{"compound": "a-SiO2 with a surface OH coverage of 4.1 per nm²", "system": "reaction O-H* + Hf(OtBu)4 → O-Hf(OtBu)3* + tBuOH (Hf(OtBu)4 = tetrakis(tert-butoxo)hafnium) at a full inhibitor layer of acetic acid (bound by AcOH + OH* → C2H3O2* + H2O; 3.4 per nm²), in-plane cell area 1.45 nm²", "method": "r2SCAN+rVV10", "remark": "an unconfirmed saddle; one patch of a glass that a learned potential made; the slab has a lower form", "shorter reacting H–O bond distance at the saddle point [angstrom]": 1.22, "longer of the two reacting H-O distances at the TS [angstrom]": 1.24, "shorter reacting Hf–O bond distance at the saddle point [angstrom]": 2.17, "longer of the two reacting Hf-O distances at the TS [angstrom]": 4.02}